Computed values

r2SCAN+U run on Cr2OCl2 [C2/m] finished: E_form = -1.42 eV atom⁻¹